Calculated properties

DFT-PBEsol predicts that Co₂BaSi [P6₃/mmc] (ε_biax = -2.4% in the (0001) plane) has a density of states within about 0.2 eV of the Fermi level of 1.211 states/eV per atom, a spin polarisation near the Fermi level of -51.35 %, a largest spin moment on one atom of 0.566 μB, a magnetocrystalline anisotropy per volume (positive for an easy axis) of -0.163 MJ/m³, an orbital moment of the most magnetic element of 0.022 μB and an energy relative to the unstrained cell of 17.71 meV/atom.